ThV2O7 (P63/mmc) was studied in PBEsol, on the structure from r²SCAN+U, of the electrons alone, where its PBEsol refractive index equals 1.823 and its PBEsol birefringence equals 0.039.